K3PbCu2F9 (space group P-3m1); r2SCAN meta-GGA; ΔE_f -2.4 eV per atom
MoNiB2 (space group Pnma); r2SCAN meta-GGA; ΔE_f -0.4 eV per atom